Simulation summary

clean Mo(110) vs. amorphous SiO$_2$ with 4.1 OH/nm², initial uptake of tricarbonyl(trimethylenemethane)ruthenium after the inhibitor butanal (100 Pa; a full layer wherever it stays), precursor pressure of 10 Pa by transition-state theory on r²SCAN+rVV10 (no better than guessing on published processes) (remark: this method missed its lab check on sticking probabilities; first steps on ideal surfaces, not a film's selectivity; one patch of a glass that a learned potential made; the limits are for a further step that takes 1 s or no time; the reference surface relaxed to a lower form; the slab has a lower form; this approach missed its lab check on selectivity; uptake on Mo(110) may be too high) -> lower limit of log10 of the uptake-rate ratio Mo(110)/SiO$_2$ at 250 °C -25.4, lower limit of log10 of the uptake-rate ratio Mo(110)/SiO$_2$ at 350 °C -21.5, log10(uptake rate on Mo(110) / uptake rate on SiO$_2$) at 250 °C, upper limit -23.9, log10(uptake rate on Mo(110) / uptake rate on SiO$_2$) at 350 °C, upper limit -18.2